## hexagonal TlGaSSe (#186)
HSE06+D3 results
volume: 26 Å³ per atom

## CaF2 (P63/mmc), at 12 GPa
PBEsol+D3 results
computed band gap: 6.2 eV
experiment: CaF2 (fluorite, Fm-3m) at ambient pressure: band gap 12.11 eV (298 K)

## MnMoCo6Ga4 (I4/mmm)
BEEF-vdW results
computed band gap: 0.0 eV

## orthorhombic ZrAuSn (#62)
PET-MAD-S 1.6 (machine-learned potential) results
remark: doubtful: it relaxed to a cell whose proportions differ from the given one's by over 8%
volume: 21 Å³ per atom

## trigonal NbMo₃Se₆Te₂ (#156), +0.8% (0001) biaxial strain
rev-vdW-DF2 results
remark: doubtful: the average over energy may be far from the value at the Fermi level itself, and can even change the other way
density of states within about 0.4 eV of the Fermi level: 0.266 states/eV per atom

## Au5Ag4Sb (P3m1), at 8 GPa
HSE06 hybrid DFT results
computed band gap: 0.0 eV

## tetragonal MnPt₃ (#123), +2.4% (001) biaxial strain, out-of-plane dimension fixed
r2SCAN meta-GGA results
density of states within about 0.4 eV of the Fermi level: 0.888 states/eV per atom
largest spin moment on one atom: 4.014 μB
mean in-plane stress, positive in tension: 10.29 GPa
experiment: unstrained MnPt3 (Cu3Au type, Pm-3m): ordered moment 3.6 μB (for Mn, 77 K, atomically ordered)

## C4H10N2S4 (P21/c)
r2SCAN meta-GGA results
remark: doubtful: it includes the strain energy of another functional's geometry
formation energy: -0.1 eV per atom

## monoclinic Sc₆ZrSnO₂ (#8)
MS0 results
formation energy: -1.4 eV per atom

## tetragonal Mn₃Pt (#115), +4.5% (100) biaxial strain
r2SCAN meta-GGA results
density of states within about 0.4 eV of the Fermi level: 0.554 states/eV per atom
largest spin moment on one atom: 3.529 μB
experiment: unstrained Mn3Pt (phase not stated): ordered moment 3 μB (for Mn, triangular structure, neutron diffraction)

## Ta2TiSi2C5 (P3m1), at 10 GPa
r2SCAN+rVV10 results
density of states within about 0.2 eV of the Fermi level: 0.318 states/eV per atom

## orthorhombic Zr₂TiCo₃Cu₆ (#69)
optB88-vdW results
density of states within about 0.4 eV of the Fermi level: 0.394 states/eV per atom

## tetragonal Ca₂ZnWO₆ (#87)
HSE06 hybrid DFT results
computed band gap: 4.5 eV

## trigonal SnPt₂S₃Se₃ (#156)
r2SCAN+D3(BJ) results
shear modulus (Hill average): 28.67 GPa
Young's modulus (Hill average): 70.94 GPa
elastic constant C11: 171.8 GPa
elastic constant C12: 48.17 GPa
elastic constant C13: 21.75 GPa

## tetragonal MgFeSn (#129), magnetic ordering: 90° spiral
DFT (PBEsol) results
largest spin moment on one atom: 1.987 μB
energy relative to the parallel start: 43.15 meV per Fe atom
density of states within about 0.4 eV of the Fermi level: 0.800 states/eV per atom

## A15 V₃Pd (#223)
r2SCAN meta-GGA results
density of states within about 0.2 eV of the Fermi level: 1.502 states/eV per atom
shear modulus (Hill average): 88.80 GPa
Young's modulus (Hill average): 233.9 GPa
elastic constant C11: 384.7 GPa
elastic constant C12: 126.9 GPa
elastic constant C44: 68.94 GPa

## tetragonal Ta₄VW₅ (#123)
PET-OMat-S (machine-learned potential) results
volume: 17 Å³ per atom

## hexagonal AsSeBr (#186)
PBEsol+D3 results
hole mass (harmonic mean over directions): 0.640 m_e
shear modulus (Hill average): 20.30 GPa
Young's modulus (Hill average): 51.19 GPa
elastic constant C11: 82.98 GPa
elastic constant C12: 30.11 GPa

## rhombohedral In₅N₂PAs₂ (#160)
PET-MAD-S 1.6 (machine-learned potential) results
volume: 22 Å³ per atom

## Bi2Te3 (P-3m1)
GLLB-SC results
hole mass (harmonic mean over directions): 0.546 m_e
experiment: Bi2Te3 (R-3m): hole mass 0.21 m_e (300 K)

## rhombohedral HgZn₆Se₇ (#160)
DFT (PBEsol) results
volume: 23 Å³ per atom

## tetragonal WCr₂PtC (#123), +1% (001) biaxial strain, out-of-plane dimension fixed
PBEsol+DMFT results
largest lasting moment of a d shell in the paramagnet: 0.932 μB
largest instantaneous moment of a d shell: 2.231 μB
mass enhancement of the quasiparticles: 1.789

## Mn4FePd3 (Pmmm)
r2SCAN meta-GGA results
density of states within about 0.2 eV of the Fermi level: 0.583 states/eV per atom
spin polarisation near the Fermi level: -53.82 %
largest spin moment on one atom: 4.030 μB

## rhombohedral Lu₃Fe₂Co₆Ni (#166)
r2SCAN meta-GGA results
density of states within about 0.4 eV of the Fermi level: 0.817 states/eV per atom
spin polarisation near the Fermi level: -57.36 %
largest spin moment on one atom: 2.753 μB